Simulation summary

## W$_{2}$RuB$_{2}$ in Immm, orthorhombic
r2SCAN results
ΔH$_{f}$: -0.30 eV/atom

## Ba5Sb2OS in P4/mmm
r²SCAN+rVV10 results
shortest Ba–O bond length: 2.57 angstrom
shortest Ba–S bond length: 3.02 angstrom
shortest Ba–Sb bond length: 3.57 angstrom

## Ti$_{2}$PdAu$_{6}$ in C2/m, monoclinic
r2SCAN results
free-carrier plasma frequency: 2.94 eV
√⟨v_F²⟩: 3.19 ×10⁵ m/s
ρ·λ: 19.7 ×10⁻¹⁶ Ω m²
minimum unscreened plasma frequency: 2.05 eV
largest principal plasma frequency: 3.68 eV
resistivity–mean free path product along the best axis: 12.6 ×10⁻¹⁶ Ω m²

## Ca2Pd2Pt in C2/c
r2SCAN results
atomic volume: 20.5 Å^3/atom

## ZrCoAl in Pnma, orthorhombic
r2SCAN results
shear modulus: 40.4 GPa
elastic modulus (E): 111 GPa
Poisson ratio: 0.38
ρ: 6.29 g/cm³
incompressibility K: 148 GPa
universal anisotropy factor A$_{U}$: 3.7

## ScFeRuSi$_{2}$ in I$\bar{4}$m2, tetragonal
r2SCAN results
3p-projected electron count per Si site in the occupied bands: 3.1
Si 3p-band center vs. E$_{F}$ (occupied states): -3.91 eV

## YScPdAg in P4mm
r2SCAN results
C11: 119 GPa
C12: 77.5 GPa
C13: 77.5 GPa
C33: 120 GPa
C44: 30.8 GPa
C66: 36.0 GPa

## Ba$_{2}$SmRuO$_{6}$ in Fm$\bar{3}$m, cubic
r2SCAN results
atomic volume: 15.1 Å^3/atom

## Ba$_{3}$LaPu$_{2}$O$_{9}$ in P3m1, trigonal
r²SCAN+U results
atomic volume: 17.8 Å^3/atom

## Ba$_{2}$Pt$_{6}$ZnAs in C2/m, monoclinic
r2SCAN results
5p-projected electron count per Ba site in the occupied bands: 6.0
Ba 5p-band center vs. E$_{F}$ (occupied states): -13.20 eV
5d-projected electron count per Pt site in the occupied bands: 9.2
Pt 5d-band center vs. E$_{F}$ (occupied states): -2.95 eV
3d-projected electron count per Zn site in the occupied bands: 10
Zn 3d-band center vs. E$_{F}$ (occupied states): -7.14 eV

## NiAuZn in Cm, monoclinic
r2SCAN results
unscreened free-carrier plasma energy ħω_p: 5.68 eV
smallest principal Drude plasma energy ħω_p: 4.12 eV
−Re(ε)/Im(ε) at a wavelength of 633 nm: 0.21
solar energy absorption of an opaque layer: 37 %
T$_{vis}$ of a 10 nm film: 25 %
hyperbolic spectral bandwidth Δ(ħω): 0.00 eV

## Mg$_{5}$In$_{8}$Sn in I$\bar{4}$, tetragonal
r2SCAN results
computed band gap in the presence of spin-orbit coupling: 0.00 eV

## Cs$_{2}$SnTe$_{4}$ in Pnma, orthorhombic
r²SCAN+rVV10 results
normalized first moment of the occupied Te 5s projected density of states about the VBM: -10.37 eV
5p-projected electron count per Te site in the occupied bands: 4.5
normalized first moment of the occupied Te 5p projected density of states about the VBM: -1.73 eV

## SrSnVO$_{5}$ in C2/c, monoclinic
r²SCAN+U results
effective hole mass along a direction 19° from the a axis: 4.2 m₀
hole effective mass at 19° from the normal to the ab plane: 9.3 m₀
effective mass of holes in the b direction: 12 m₀

## Fe6RhPt5 in Immm
r2SCAN results
magnetic polarization J: 1.54 T
Fermi-level spin polarization: -61 %

## NaSi$_{3}$As$_{3}$ in Pbam, orthorhombic
r2SCAN results
Si–Si nearest-neighbor distance: 2.32 angstrom
shortest Si–As bond length: 2.34 angstrom
shortest Na–Si bond length: 3.26 angstrom